r2SCAN run on TiPt (space group Pnma) finished: unscreened Drude ħω_p = 2.86 eV, minimum unscreened ħω_p over polarizations = 2.19 eV, energy of the lowest-lying plasmon = 12.00 eV, solar absorptivity of the opaque material = 46 %, luminous transmittance of a 10 nm thick film = 20 %, spectral width of the hyperbolic regime = 0.00 eV
r2SCAN run on Au4GaSn5 (space group Immm) finished: unscreened Drude ħω_p = 5.47 eV, minimum unscreened ħω_p over polarizations = 4.73 eV, energy of the lowest-lying plasmon = 11.90 eV, negative of the ratio of the real to the imaginary part of the permittivity at 633 nm = 1.0, solar absorptivity of the opaque material = 24 %, luminous transmittance of a 10 nm thick film = 21 %
r2SCAN run on V3C (space group Pmmn) finished: unscreened Drude ħω_p = 3.33 eV, minimum unscreened ħω_p over polarizations = 2.63 eV, energy of the lowest-lying plasmon = 15.69 eV, solar absorptivity of the opaque material = 41 %, luminous transmittance of a 10 nm thick film = 16 %, spectral width of the hyperbolic regime = 0.00 eV
r2SCAN run on Sc2IrZn16 (space group R3m) finished: unscreened Drude ħω_p = 3.23 eV, minimum unscreened ħω_p over polarizations = 3.03 eV, energy of the lowest-lying plasmon = 13.28 eV, negative of the ratio of the real to the imaginary part of the permittivity at 633 nm = 0.10, solar absorptivity of the opaque material = 36 %, luminous transmittance of a 10 nm thick film = 22 %
r2SCAN+rVV10 run on K3Ag2Br7 (space group I4/mmm) finished: unscreened Drude ħω_p = 2.43 eV, minimum unscreened ħω_p over polarizations = 0.31 eV, energy of the lowest-lying plasmon = 1.71 eV, transparency bandwidth above the plasmon resonance = 0.00 eV, negative of the ratio of the real to the imaginary part of the permittivity at 633 nm = 0.16, solar absorptivity of the opaque material = 65 %
r2SCAN run on La2Ag3In4Al (space group P-4m2) finished: unscreened Drude ħω_p = 4.36 eV, minimum unscreened ħω_p over polarizations = 3.33 eV, energy of the lowest-lying plasmon = 11.38 eV, negative of the ratio of the real to the imaginary part of the permittivity at 633 nm = 0.16, solar absorptivity of the opaque material = 42 %, luminous transmittance of a 10 nm thick film = 27 %
r2SCAN run on CePd2Al2 (space group P4/nmm) finished: unscreened Drude ħω_p = 4.25 eV, minimum unscreened ħω_p over polarizations = 2.63 eV, negative of the ratio of the real to the imaginary part of the permittivity at 633 nm = 0.72, solar absorptivity of the opaque material = 34 %, luminous transmittance of a 10 nm thick film = 36 %, average interband ε₂ between 800 and 2500 nm = 41
r2SCAN run on YSc2Zr (space group Amm2) finished: unscreened Drude ħω_p = 2.95 eV, minimum unscreened ħω_p over polarizations = 1.90 eV, energy of the lowest-lying plasmon = 13.33 eV, negative of the ratio of the real to the imaginary part of the permittivity at 633 nm = 0.03, solar absorptivity of the opaque material = 42 %, luminous transmittance of a 10 nm thick film = 20 %